Calculated properties

Zr2WMo3 (space group R-3m)
functional: DFT (r2SCAN)
smallest molybdenum–molybdenum separation d_min: 2.68 Å
dNN(W–Mo): 2.69 Å
dNN(Zr–W): 3.15 Å

Y3IrCu2Al3 (space group P-62m)
functional: DFT (r2SCAN)
Y 4d electron count per atom (filled states): 2.1
occupied Y 4d band center relative to the Fermi level: -2.13 eV
Ir 5d electron count per atom (filled states): 8.1
occupied Ir 5d band center relative to the Fermi level: -2.83 eV
Cu 3d electron count per atom (filled states): 9.7
occupied Cu 3d band center relative to the Fermi level: -3.36 eV